Computed values

C-type Y2O3, germanium on the yttrium site (GeY), Y site surrounded by 6 O atoms averaging 2.28 Å away, m_tot(q = 0) = 1 μB, m_tot(q = -1) = 0 μB; HISS (remark: one charge is never the lowest (negative U); such values missed their lab check); energy released on relaxing charge state 0 from the equilibrium geometry of charge state -1 to its own: 1.58 eV; energy released on relaxing charge state -1 from the equilibrium geometry of charge state 0 to its own: 1.79 eV
reaction Al(N(CH3)2)2(hfac)* → Al(N(CH3)2)(hfac)* + N(CH3)2* on Al/Cu-terminated η2-CuAl(001) (axes b < c < a), hfac: hexafluoroacetylacetonate; RPBE//rev-vdW-DF2 (remark: this method puts whole depositions too far uphill); ΔE_rxn (species adsorbed separately): -0.24 eV
interstitial O in the HfO2/Si(001) interface region, 0.5 Å into the Si from interface 2, the lower (001) face of Si against HfO2, bonded to 2 Si at charge 0; TASK (remark: one site in one model; shallow levels aren't counted); q for all EF within the Si band gap: 0.00 e
amorphous Ta2O5 with 4.7 OH per nm², C atom (in C12H29N3Ta; bonded to 2 H, N and C; one of 4 alike) of the adsorbed product of the step O-H* + Ta(NtBu)(NEt2)3 → O-Ta(NtBu)(NEt2)2* + HNEt2, coverage 0.79 per nm²; PBEsol ΔSCF on r²SCAN+rVV10 geometries (remark: its lab check passed, but had no case like this; one small patch, and a learned potential made the glass; the surface is metastable, as it has a lower form; the product may have lower forms); C 1s binding energy (referenced to the vacuum level of the adsorbate-free surface, calibrated to one measured line): 289.48 eV